RuO4 on mono-H-terminated Ge(100)-(2×1), both dimer atoms carrying one H each, coverage 0.78 per nm², intact / r2SCAN+rVV10 (remark: the gap nearly closes, so it's sensitive to the cell and method; at best metastable, as a reacted form is lower in r2SCAN+rVV10) / nearest nonbonded approach of adsorbate Ru to surface Ge 3.81 angstrom / largest Δr(Ru–O) upon adsorption 0.022 angstrom